- wurtzite AlN (No. 186), complex formed by boron incorporated on the aluminum sublattice and scandium incorporated on the aluminum sublattice (B_Al–Sc_Al), charge -1, spin 1/2, about C1 symmetry, nucleus: B with 4 N at 1.55 to 1.72 Å, part of the defect, 3.14 Å from the atom with the most spin: DD-PBE0 on HSE06 geometries ¹¹B Fermi contact term A_iso 60.5 MHz, dipolar hyperfine coupling T of ¹¹B (A∥ = a_iso + 2T) 2.51 MHz, ¹¹B quadrupolar coupling constant CQ -1.00 MHz, integrated spin magnetization in the atom's Voronoi volume 0.028 electrons
- tetragonal GeO2, complex formed by silicon incorporated on the germanium sublattice and an oxygen-site vacancy (Si_Ge–V_O), charge +1, spin 1/2, about C2v symmetry, nucleus: Si with 5 O at 1.67 to 1.76 Å, part of the defect, 3.76 Å from the atom with the most spin: r²SCAN on HSE06 geometries (remark: this charge is never the stable one; the isotropic part lacks core polarization) isotropic hyperfine constant a(²⁹Si) -5.59 MHz, ²⁹Si anisotropic HFCC A_aniso (A∥ = A_iso + 2A_aniso) -0.92 MHz
- 4H-SiC, complex formed by phosphorus incorporated on the silicon sublattice and sulfur incorporated on the carbon sublattice (P_Si–S_C), 4H polytype, charge +1, on the Si site with 4 C at 1.88 to 1.89 Å and the C site with 4 Si at 1.88 to 1.90 Å, atom: S with 3 Si at 2.14 to 2.15 Å and 1 P at 2.63 Å, part of the defect: r²SCAN ΔSCF (remark: such values missed their lab check, which had only other elements) ΔEB(S 2p) relative to S_C (q = +2) -1.27 eV, initial-state term of ΔEB(S 2p) (reference: S on the C site, defect charge +2) -1.31 eV, final-state component of the S 2p CLS (vs. S_C with q = +2) 0.04 eV
- gaseous AsMe3, name: trimethylarsine: binary-encounter-Bethe (BEB) theory on Hartree-Fock orbitals with an ωB97M-V threshold (remark: this method missed its lab check) peak electron-impact total ionization cross section (TICS) 13.0 Å²
- interstitial O near the interface of Al2O3 on As-terminated In0.5Ga0.5As(001), 8.6 Å into the In0.5Ga0.5As from interface 1, the upper As-terminated (001) face of In0.5Ga0.5As against Al2O3, bonded to 1 As + 1 Ga at charge 0, bonded to 2 Ga + 2 In at charge -2: TASK (remark: one site in one model; one charge is only metastable; its depth differs with its charge; the same calculation in HSE06 missed its lab check) E(0/-2) − EV, with EV of In0.5Ga0.5As 1.01 eV
- lanthanum-doped HfO2, monoclinic P21/c polymorph, 6.25% cation-site substitution, 1.56% of O sites vacant as compensation, in-plane lattice fixed to the polar phase's (111) plane at -3% biaxial strain, most stable orientation of this phase, one Hf30La2O63 special quasirandom structure: HSE06 on r²SCAN+rVV10 geometries (remark: not checked against measurements) film energy relative to the polar orthorhombic phase (Pca2_1) film -0.2 meV per formula unit
- hydroxylated hexagonal La2O3(0001) at a coverage of 10.0 OH per nm², reaction O-H* + LaCp3 → O-La(C5H5)2* + CpH (first ligand exchange), slab model with a 1.20 nm² lateral cell: transition-state theory on ωB97M-V//r²SCAN+rVV10 (remark: r2SCAN+rVV10 missed its lab check on barriers; a barrierless path may exist; a higher saddle may lie on the way; the products lie above the transition state) log k (base 10, s⁻¹) referenced to the adsorbed state, T = 100 °C 0.9, log k (base 10, s⁻¹) referenced to the adsorbed state, T = 200 °C 3.3, log k (base 10, s⁻¹) referenced to the adsorbed state, T = 300 °C 4.9, log k (base 10, s⁻¹) referenced to the adsorbed state, T = 400 °C 6.0
- amorphous In-Ga oxide (In:Ga = 1:2), O atom (bonded to 1 In and 2 Ga; to 2 In and 1 Ga without the defect; 1.89 Å from the defect) at an O vacancy (charge 0; the missing O was bonded to 3 Ga; nearest metals Ga at 1.5 Å, Ga at 1.6 Å, Ga at 2.6 Å, In at 3.1 Å and Ga at 3.4 Å): r²SCAN (remark: such values missed their lab check; a learned potential made the glass) NQCC C_Q for ¹⁷O 5.44 MHz, quadrupole asymmetry parameter η 0.62
- hydroxylated m-HfO2(001) (7.6 μ-OH per nm²), band of the O-H stretch of hydrogen-bonded OH bonded to two Hf (the highest in wavenumber of 3 such; one mode per cell) at the reacting site before the step O-H* + (O)2HfCl2* → (O)3HfCl* + HCl (earlier: HfCl4 binds at O-H and loses Cl as HCl, then the grafted group loses Cl as HCl to another O-H; one surface proton had also moved), computational cell 1.1 nm² in area: PBEsol (remark: such values missed their lab check in r2SCAN+rVV10) vibrational frequency in the harmonic approximation 3029 cm⁻¹
- CaF2 (Fm-3m), Ga on Ca's site: G0W0 from r²SCAN + r²SCAN relaxation energies (remark: a charge may not be stable; an unsure finite-size correction; the host's gap may be too narrow; not converged with the cell's size; not checked against measurements) E(3-/-) - E_VBM 10.98 eV, E(4-/3-) - E_VBM 10.96 eV
- single F adatom on one-layer WS2: PBEsol (remark: not checked against measurements) adatom adsorption energy, E_ads = E(slab+atom) − E(slab) − E(atom) -1.829 eV
- amorphous In-Ga-Zn-O (In:Ga:Zn = 3:1:1), Zn atom (bonded to 4 O; 2.35 Å from the defect) at an O vacancy (charge 0; the missing O was bonded to 2 In and 2 Zn; nearest metals In at 1.6 Å, In at 1.8 Å, Zn at 2.3 Å, Zn at 2.5 Å and Zn at 3.2 Å): HSE06 on r²SCAN geometries (remark: such values missed their lab check; a learned potential made the glass; includes a lasting rearrangement of the glass; the sign means little, as η is near 1) C_Q(⁶⁷Zn) 23.5 MHz
- amorphous oxide of In and Ga in the atomic ratio 2:1, O atom (of those within 4 Å) whose 1s level changes most at an O vacancy holding one H (charge +1): r²SCAN ΔSCF (remark: not checked against measurements; a learned potential made the glass; without the cell's charged background, about 0.2 eV higher per unit of positive charge; some sites aren't minima in HSE06; some sites include a lasting rearrangement of the glass) mean O 1s core-level binding-energy shift over the 3 sites bonded to 4 In (relative to the O mean in the defect-free film) 0.27 eV
- Si diffusion along the symmetrical [1-10] tilt boundary (Σ = 3, (112) boundary plane) in face-centred cubic Al: PBEsol (remark: the same calculation in r2SCAN missed its lab check) ΔE_seg (reference: most stable solute site in bulk Al, negative = segregation favored) -0.16 eV
- amorphous oxide of Ga and Zn in the atomic ratio 1:2, Ga atom (bonded to 4 O; 3.09 Å from the defect) at an O vacancy with one H 4.0 Å away (charge -1; as H on metal; the missing O was bonded to 1 Ga and 2 Zn; the metals nearest to the vacant site are Zn at 1.4 Å, Zn at 1.7 Å, Ga at 2.1 Å, Ga at 3.1 Å and Zn at 3.2 Å): HSE06 on r²SCAN geometries (remark: such values missed their lab check; a learned potential made the glass; metals trap two of the electrons, and in HSE06 such forms are almost never as stable as charge +1) ⁷¹Ga quadrupole coupling constant (C_Q) -4.9 MHz
- rutile SnO2 (P42/mnm), Fe on Sn's site, in its lowest form at each charge: DD-r²SCAN (remark: the supercell may bias an open shell's anisotropy; not checked against measurements) dE_f/dε_∥ ((001) biaxial strain, tension positive, charge state +1, EF = E_VBM) 139 meV/%, dE_f/dε (uniaxial stress ∥ [100], tensile ε > 0, q = +1, EF = E_VBM) 28 meV/%